First-principles data

crystal	theory	remark	result
melt-quenched amorphous 48.9Al₂O₃-47.3SiO₂-3.8P₂O₅ (mol%)	DFT (r2SCAN)	a learned potential made the glass	static relative permittivity ε_r 6.16
amorphous Fe65Co25Hf10	DFT (r2SCAN)	a learned potential made the glass	density 9.034 g/cm3; mean number of nearest neighbours 12.6; mean bond distance 2.623 Å; formation energy 0.0292 eV atom⁻¹
melt-quenched amorphous Hf₀.₈₂La₀.₁Y₀.₀₈O₁.₁₂N₀.₅₂₇	DFT (r2SCAN)	a learned potential made the glass	static relative permittivity ε_r 21.7
melt-quenched amorphous 37Ta₂O₅-34.2SiO₂-28.8ZrO₂ (mol%)	r²SCAN+rVV10	a learned potential made the glass	density 5.904 g/cm3; Young's modulus E 82.7 GPa; mean cationic coordination number ⟨CN⟩ 5.31; mean bond distance 1.933 Å; formation energy -3.11 eV atom⁻¹
melt-quenched amorphous 29.7Ga₂O₃-26.6In₂O₃-43.8ZnO (mol%)	DFT (r2SCAN)	a learned potential made the glass	static relative permittivity ε_r 13.0
melt-quenched amorphous Sb₂₄Ga₁₂As₁₁.₅Se₅₂.₅	a learned potential	-	density 5.039 g/cm3; number of atoms per unit volume 34.62 atoms/nm³; mean number of nearest neighbours per atom 2.867
melt-quenched amorphous 59.5ZrO₂-19.6Al₂O₃-13.9HfO₂-7Y₂O₃ (mol%)	r²SCAN with HSE06's shift	a learned potential made the glass	theoretical band gap energy by the Tauc method 5.41 eV; real part of the refractive index at 633 nm 2.015
amorphous Ge33As30Sb6Te31	r²SCAN with HSE06's shift	a learned potential made the glass; this method failed a lab check: Tauc gap, between like materials	theoretical band gap energy by the Tauc method 0.342 eV
melt-quenched amorphous Sb₃₈As₂₄Se₃₃S₅	r²SCAN+rVV10	a learned potential made the glass	density 5.197 g/cm3; Young's modulus E 22.6 GPa; mean number of nearest neighbours 2.74; mean bond distance 2.630 Å; formation energy -0.0607 eV atom⁻¹
melt-quenched amorphous 47.6HfO₂-22Al₂O₃-30.5TiO₂ (mol%)	DFT (r2SCAN)	a learned potential made the glass	static relative permittivity ε_r 17.9
amorphous Hf70Si30 oxide	r²SCAN with HSE06's shift	a learned potential made the glass	theoretical band gap energy by the Tauc method 5.67 eV; real part of the refractive index at 633 nm 1.915
melt-quenched amorphous 43.7SnO₂-41.4ZnO-14.9In₂O₃ (mol%)	r²SCAN with HSE06's shift	a learned potential made the glass	real part of the refractive index at 633 nm 2.107